DFT results

monoclinic Cr3O16Sb5 (space group Cc, No. 9) by r2SCAN+U => mass density 6.23 g cm⁻³, decomposition energy (negative if stable) 17 meV/atom
orthorhombic AgCa3Pd12 (space group Pmmm, No. 47) by r2SCAN => mass density 9.38 g cm⁻³, cohesive energy 4.03 eV atom⁻¹, electronic DOS g(EF) 0.887 per eV per atom
orthorhombic HfN2Ra (space group Pbca, No. 61) by r2SCAN => mass density 8.96 g cm⁻³, decomposition energy (negative if stable) 42 meV/atom, cohesive energy 5.77 eV atom⁻¹
monoclinic HfSb2 (space group C2/m, No. 12) by r2SCAN+rVV10 => mass density 9.62 g cm⁻³, decomposition energy (negative if stable) 137 meV/atom, cohesive energy 4.45 eV atom⁻¹, electronic DOS g(EF) 0.28 per eV per atom
TaMo4 (space group I4/m) by r2SCAN => mass density 11.69 g cm⁻³, decomposition energy (negative if stable) 6 meV/atom, cohesive energy 6.20 eV atom⁻¹, electronic DOS g(EF) 0.43 per eV per atom
Zn3BeSe4 (space group P-43m) by r2SCAN+rVV10 => mass density 5.15 g cm⁻³, decomposition energy (negative if stable) 16 meV/atom, cohesive energy 3.31 eV atom⁻¹
NaHoGe2Te4 (space group Pm) by r2SCAN+rVV10 => mass density 5.94 g cm⁻³, decomposition energy (negative if stable) 35 meV/atom
rhombohedral Bi2HgIr11Pt2Sn12 (space group R-3m, No. 166) by r2SCAN => mass density 13.07 g cm⁻³, cohesive energy 5.04 eV atom⁻¹, electronic DOS g(EF) 0.398 per eV per atom
hexagonal Ag2S6Ta3 (space group P6_3/mmc, No. 194) by r2SCAN => mass density 7.43 g cm⁻³, decomposition energy (negative if stable) 14 meV/atom, cohesive energy 5.29 eV atom⁻¹, electronic DOS g(EF) 0.27 per eV per atom
cubic antiperovskite ClLi3O by r2SCAN => mass density 2.10 g cm⁻³, decomposition energy (negative if stable) 25 meV/atom, cohesive energy 3.77 eV atom⁻¹
Cu2WMoO8 (space group P1) by r2SCAN => mass density 6.65 g cm⁻³, decomposition energy (negative if stable) 2 meV/atom, cohesive energy 5.40 eV atom⁻¹
orthorhombic O4SiTi (space group Cmmm, No. 65) by r2SCAN+rVV10 => mass density 4.28 g cm⁻³, cohesive energy 6.63 eV atom⁻¹
rhombohedral Mg16O48OsTi15 (space group R3, No. 146) by r2SCAN => mass density 4.20 g cm⁻³, decomposition energy (negative if stable) 32 meV/atom, cohesive energy 6.15 eV atom⁻¹
Ti19Ge4N16 (space group R-3m) by PBEsol => mass density 5.78 g cm⁻³, decomposition energy (negative if stable) 13 meV/atom, electronic DOS g(EF) 0.46 per eV per atom
orthorhombic ordered Sn0.5Ge0.5Te (space group Pmc2_1, No. 26) by r2SCAN+rVV10 => mass density 6.13 g cm⁻³, decomposition energy (negative if stable) 44 meV/atom, cohesive energy 3.27 eV atom⁻¹
stannite Cu2ZnSiTe4 (space group I-42m) by PBEsol => mass density 5.84 g cm⁻³, decomposition energy (negative if stable) 10 meV/atom [expt.: density = 5.77 g/cm³ (stannite, 300 K, X-ray)]
tetragonal InO6PaRa2 (space group P4/mmm, No. 123) by r2SCAN => mass density 8.89 g cm⁻³, decomposition energy (negative if stable) 27 meV/atom, cohesive energy 5.94 eV atom⁻¹
orthorhombic Hf4KN9Nb2 (space group Cmcm, No. 63) by r2SCAN => mass density 7.05 g cm⁻³, decomposition energy (negative if stable) 30 meV/atom, cohesive energy 6.63 eV atom⁻¹
hexagonal Cu3P8Zr6 (space group P-6m2, No. 187) by r2SCAN => mass density 5.45 g cm⁻³, decomposition energy (negative if stable) 85 meV/atom, cohesive energy 5.37 eV atom⁻¹, electronic DOS g(EF) 0.28 per eV per atom
triclinic CdIn10Se6SnTe12 (space group P1, No. 1) by r2SCAN+rVV10 => mass density 5.54 g cm⁻³, decomposition energy (negative if stable) 40 meV/atom, cohesive energy 3.04 eV atom⁻¹
triclinic CdS24Sc22Se24Tc (space group P1, No. 1) by r2SCAN => mass density 4.12 g cm⁻³, decomposition energy (negative if stable) 99 meV/atom, cohesive energy 4.74 eV atom⁻¹
Ni2Cu5Sn4Sb4 (space group P-3m1) by r2SCAN => mass density 8.14 g cm⁻³, cohesive energy 3.50 eV atom⁻¹, electronic DOS g(EF) 0.392 per eV per atom
orthorhombic Pd3Te2 (space group Cmcm, No. 63) by r2SCAN => mass density 9.62 g cm⁻³, decomposition energy (negative if stable) 63 meV/atom, cohesive energy 3.70 eV atom⁻¹, electronic DOS g(EF) 0.52 per eV per atom [expt.: density = 9.87 g/cm³ (Rh3Te2 type, X-ray density, X-ray diffraction)]
cubic Bi2Pd (space group Pa-3, No. 205) by r2SCAN+rVV10 => mass density 11.40 g cm⁻³, decomposition energy (negative if stable) 23 meV/atom, cohesive energy 3.38 eV atom⁻¹, electronic DOS g(EF) 0.36 per eV per atom [expt.: Bi2Pd (α, C2/m): density = 11.65 g/cm³ (X-ray density)]